Calculated properties

We ran DFT (PBEsol) on the neutral Sc vacancy (VSc) (next to 1 Al, 7 Mg and 6 Sc) in orthorhombic Mg₅Sc₆Al (Cmmm) (pure-element reservoirs, 36-atom supercell) and found that its formation energy E_f is 1.45 eV. We ran DFT (PBEsol) on Y2Sc4AlIn3N10 (C2) and found that its theoretical electronic band gap is 1.20 eV. We ran r2SCAN meta-GGA on the (010) surface of BiMnSe3 (P21/m) (7.3 Å film) and found that its total magnetic moment per atom is 0.78 μ_B/atom. When In5GaP4Sb2 (Pm) is calculated with DFT (PBEsol), the theoretical electronic gap between occupied and empty levels is 0.000 eV. We ran r2SCAN+SOC on tetragonal Ti₄Pd (I4/mmm) and found that its D(E) averaged from about 0.4 eV below to about 0.4 eV above E_F is 1.209 states/eV per atom. When a (110) film of TiMo₂ (~11 Å thick) is calculated with SOGGA, the WF is 4.55 eV. When substitutional Zn on the Al site (ZnAl) (site 4 of 4) in monoclinic Mo₃Al₈ (C2/m) (substituted fraction x = 1/24) is calculated with r2SCAN meta-GGA, the D(E) averaged from about 0.4 eV below to about 0.4 eV above E_F is 0.268 states/eV per atom. When the (11-20) surface of Y4InSnC2 (P-6m2) (8.9 Å film) is calculated with BEEF-vdW, the WF is 3.03 eV. When TaSiGe (Fmm2) is calculated with PET-OMat-S (machine-learned potential), the ΔE_mix vs. I4/mmm TaGe₂ and I4/mmm TaSi₂ is 20.34 meV/atom. When a (001) film of CsBH₄ (~14 Å thick, indexed on the ordered crystal's axes) is calculated with GW (G0W0@PBEsol) (remark: doubtful), the theoretical minimum direct band gap is 8.564 eV. We ran HSE06 hybrid DFT on trigonal Ti₇RhAl₄C₄ (P3̄m1) (intermediate pair) and found that its D(E) averaged from about 0.4 eV below to about 0.4 eV above E_F is 0.331 states/eV per atom. When hexagonal Mg₆RhBi₂(101̄0) (P6̄2m) (7.0 Å thick layer) is calculated with optB88-vdW (remark: doubtful: it includes the strain energy of another functional's geometry), the surface energy is 0.60 J/m².